DFT results

r²SCAN predicts that NaLiNb2O6 (R3) (remark: doubtful: it includes the strain energy of another functional's geometry) has an energy of mixing from LiNbO3 and NaNbO3 in the R3c structure of 15.41 meV/atom.